We ran r2SCAN on TcRe4C3 (Cmcm) and found that its calculated band gap is 0.0 eV.

We ran r2SCAN on Pb2Zr3Sc2B8 (P-6m2) and found that its calculated band gap is 0.0 eV.

When Pd4Al3Sn (P21) is calculated with PBEsol, the calculated band gap is 0.0 eV.

We ran r2SCAN on La23TcO47F (Pm) and found that its calculated band gap is 1.8 eV.